rev-vdW-DF2 run on Ru(CH3CH) adsorbed on Ru(10-11) finished: total net Bader charge summed over the adsorbate atoms = -0.24 e, work function change upon adsorption at one adsorbate per 0.93 nm² = -0.73 eV, ω_max of the adsorbate (harmonic) = 3001 cm⁻¹